* fcc Cu Σ3(111)[1-10] symmetrical tilt grain boundary with Sb solute, substituting for Cu on the boundary plane, one solute atom per 0.66 nm²: r²SCAN (remark: this method missed its lab check) dopant or impurity segregation energy, bulk Cu substitutional site as zero (negative if trapped) 0.00 eV
* silicon segregated at the Cu(001)∥TiN(001) coincidence interface, solute coverage 1 atom per 0.83 nm², 13:9 coincidence cell, 33.7° rotation, TiN strained 1.5% and 1.5%: RPBE (remark: not checked against measurements; an idealized interface, with no sites tried inside the TiN) ΔE_seg for the most stable segregation site, bulk Cu substitutional reference (negative = attractive) -0.34 eV
* argon at the coincidence-lattice interface of copper (111) with the (0001) face of β-phase Si3N4, solute coverage 1 atom per 0.50 nm², 9:1 coincidence cell, 0° rotation, Si3N4 strained -0.3% and -0.3%: r²SCAN (remark: not checked against measurements; an idealized interface, with no sites tried inside the Si3N4) ΔE_seg for the most stable segregation site, bulk Cu substitutional reference (negative = attractive) -2.28 eV